DFT results

[PBEsol] cubic antiperovskite Ba₃NBi: theoretical density = 6.290 g/cc, mean nearest-neighbour distance = 2.985 angstrom, length of lattice vector a = 5.514 angstrom, average distance from the Bi site to its 12 nearest neighbors = 3.899 angstrom
[PBE] Mn3Zn2Tl (space group P4/mmm): theoretical density = 8.727 g/cc, mean nearest-neighbour distance = 2.693 angstrom, length of lattice vector a = 3.127 angstrom, lattice parameter c = 9.731 angstrom, average distance from the Tl site to its 12 nearest neighbors = 3.020 angstrom
[PBEsol] HfTiC2 (space group Cmmm): theoretical density = 8.941 g/cc, mean nearest-neighbour distance = 2.174 angstrom, length of lattice vector a = 3.241 angstrom, b lattice parameter = 4.837 angstrom, lattice parameter c = 5.932 angstrom, average distance from the C site to its 12 nearest neighbors = 2.642 angstrom
[PBEsol] Pt₃Al₄ (space group C2/m): theoretical density = 11.27 g/cc, mean nearest-neighbour distance = 2.563 angstrom, length of lattice vector a = 8.631 angstrom, b lattice parameter = 3.579 angstrom, lattice parameter c = 6.621 angstrom, angle between the a and c axes of the conventional cell = 92.85 °
[PBE] PbZrO₃ (space group P4mm): theoretical density = 7.734 g/cc, length of lattice vector a = 4.151 angstrom, lattice parameter c = 4.316 angstrom [experimental value: PbZrO3 (Pbam): density = 8.3 g/cm³]
[PBE] Be2LaN2Cl (space group P-6m2): theoretical density = 4.716 g/cc, mean nearest-neighbour distance = 2.063 angstrom, length of lattice vector a = 3.214 angstrom, lattice parameter c = 8.678 angstrom, average distance from the La site to its 6 nearest neighbors = 2.504 angstrom
[r²SCAN] ordered Ge₀.₂₅Sn₀.₇₅O₂ (space group P312): theoretical density = 3.473 g/cc, mean nearest-neighbour distance = 1.845 angstrom, length of lattice vector a = 5.531 angstrom, lattice parameter c = 20.10 angstrom, average distance from the Sn site to its 4 nearest neighbors = 1.933 angstrom
[LDA] BAlN₂ (space group P3m1): theoretical density = 3.403 g/cc, mean nearest-neighbour distance = 1.648 angstrom, length of lattice vector a = 2.824 angstrom, lattice parameter c = 9.302 angstrom, average distance from the B site to its 4 nearest neighbors = 1.665 angstrom